Simulation summary

Formula, System, Method, Remark, Result
amorphous InGaZnO4 of low density (5.24 g/cm³), "O atom (bonded to 2 In, 1 Ga and 1 Zn; to 1 In, 1 Ga and 1 Zn without the defect; 3.97 Å from the defect) at an O vacancy (charge 0; the missing O was bonded to 2 In and 2 Zn; nearest metals In at 2.1 Å, In at 2.1 Å, Zn at 2.5 Å, Zn at 2.6 Å and Ga at 3.7 Å)", r²SCAN, such values missed their lab check; a learned potential made the glass; includes a lasting rearrangement of the glass, C_Q(¹⁷O) 2.15 MHz; electric-field-gradient (EFG) asymmetry η 0.74
aluminum vacancy on the aluminum/copper-terminated (100) face of CuAl in the C2/m structure, "β = 125° unit cell, ideal cut with the energetically most stable termination", PBEsol + transition-state theory with r2SCAN vibrations, the same calculation in r2SCAN missed its lab check on pure metals' adatoms; its lowest form is Al vacancy plus Cu vacancy plus Cu adatom; this ideal face wouldn't be stable in equilibrium, "decimal logarithm of the defect diffusivity in cm²/s for surface migration across [0-10] at 300 °C -17.2; log10 of the surface mass-transport diffusivity δD (cm³/s) at 100 °C across [0-10], stoichiometric crystal -43.4; log10 of the surface mass-transport diffusivity δD (cm³/s) at 300 °C across [0-10], stoichiometric crystal -30.9; log10 of the surface mass-transport diffusivity δD (cm³/s) at 400 °C across [0-10], stoichiometric crystal -27.4"
a-In–Ga–Zn–O with cation ratio In:Ga:Zn = 5:1:3, "In atom (bonded to 6 O; 3.72 Å from the defect) at interstitial H (charge -1; as H on metal; nearest metals In at 1.9 Å, In at 1.9 Å, In at 2.5 Å, In at 2.8 Å and Zn at 3.3 Å)", r²SCAN, "not checked against measurements; a learned potential made the glass; usually not the lowest form at this charge; without the cell's charged background, about 0.2 eV higher per unit of positive charge; with the core hole its sign may differ", "initial-state ΔBE(In 1s) vs. the In mean in the defect-free film 0.04 eV; initial-state contribution to the In 1s binding energy shift, referenced to the same atom with no defect present -0.17 eV"
amorphous Ta2O5 with 4.7 OH per nm², "reaction O-H* + MoO2Cl2 → O-MoO2Cl* + HCl at a full inhibitor layer of butylphosphonic acid (bound by BuPO3H2 + OH* → PC4H10O3* + H2O; 4.7 per nm²), less one molecule per cell,, 1.27 nm² cell, gas at 10 Pa", transition-state theory on r2SCAN+rVV10, not checked against measurements; one patch of a glass that a learned potential made; the reference layer relaxed to a lower form; the slab has a lower form; with estimated vibrations, "log10 of the net turnover frequency in s⁻¹ at 250 °C, neglecting competing reactions -7.2; log10 of the net turnover frequency in s⁻¹ at 400 °C, neglecting competing reactions -5.8; log10 of the net turnover frequency in s⁻¹ at 550 °C, neglecting competing reactions -4.9"